zinc-blende GaP(110) surface (F-43m), film thickness 7.8 Å by DFT-PBE => calculated band gap 1.29 eV [experiment: bulk GaP (F-43m): band gap 2.26 eV (approximate)]
HfZrO4, (001)-oriented slab, ~8 Å thick ({101} of the parent tetragonal lattice) by HSE06@PBE => calculated band gap 5.14 eV
CdSnCl4 (C2/m), 2D sheet, 2 monolayers by LDA (VWN) => calculated band gap 2.77 eV
VPd3Ni2Si2Ge (Pm) by SCAN => calculated band gap 0.00 eV